Computed values

| crystal | space group | case | method | remark | change in the relaxed work of separation per Hf atom (its segregation energy from the crystal to the new surface, negative if it embrittles) [eV] | relative change in the relaxed work of separation (from the pure crystal's) [%] | relaxed work of separation (both faces together) [J/m²] |
|---|---|---|---|---|---|---|---|
| MoSi2 | I4/mmm | cleavage through a sheet of Hf on Mo sites in the (001) plane, C11b structure, 2.44 Hf per nm² or 1 per 4 primitive cells of the plane, neutral cell, cut between atomic planes 1.33 Å apart, with Si outermost on both sides | r²SCAN | not checked against measurements | -1.52 | -12.0 | 4.33 |
| TiN | Fm-3m | cleavage through a sheet of Hf on Ti sites in the (100) plane, 2.79 Hf per nm² or 1 per 4 primitive cells of the plane, neutral cell, cut between atomic planes 2.12 Å apart, with Ti and N outermost on both sides | RPBE on rescaled r²SCAN geometries | not checked against measurements | -0.35 | -7.6 | 1.889 |